Computed values

Crystal; Symmetry; Case; Theory; Result
orthorhombic LMP; Cmcm; double counting: following, kelvin: 600; PBEsol+DMFT at 600 K; "relative DMFT spectral weight of the magnetic ions at the poorer gap edge (taken as 0 for no gap or a gap set by a wide band) 0.0 %; mean persistent Mn moment (DMFT) 4.9 μ_B"
hexagonal ScPtSi; P-62m; -; GGA-PBE; atomic volume 16.4 Å³ per atom
monoclinic K2NaAlH5; C2; -; HSE; calculated direct gap E_g^dir 0.78 eV
MnFeIn2O6; P-6m2; -; r²SCAN+U; "mass density 6.18 g cm⁻³; formation energy ΔE_cp relative to the most competing phases 10 meV atom⁻¹"
tetragonal KIrP2; I-42d; -; HSE; calculated energy gap 0.00 eV
monoclinic calcium peroxide; C2/c; -; r²SCAN; optical dielectric constant calculated with r2SCAN 3.20
Mg2ZnN2; P3m1; -; r²SCANh; atomic volume 11.2 Å³ per atom
orthorhombic ordered TlAgTe0.5S0.5; Pmn2_1; -; HSE; calculated direct gap E_g^dir 0.98 eV
tetragonal LaCo4B4; P4_2/n; spin-paired calculation; r²SCAN; calculated energy gap 0.00 eV
TiCoB; P-62m; -; r²SCAN; calculated energy gap 0.00 eV
monoclinic ordered Mg0.8Cd0.2S; C2/m; -; r²SCAN+rVV10; E_form -1.50 eV/atom
rhombohedral scandium borate; R-3c; -; GGA-PBE; E_form -2.17 eV/atom
orthorhombic CsNiO; Cmcm; -; r²SCAN; E_form -1.04 eV/atom
rhombohedral rubidium hexafluorophosphate; R-3; -; HSE; calculated energy gap 10.02 eV
rhombohedral K2LiAlH6; R-3m; -; r²SCAN; bulk elastic modulus 28 GPa
NaHS; P3112; -; r²SCAN; calculated energy gap 3.51 eV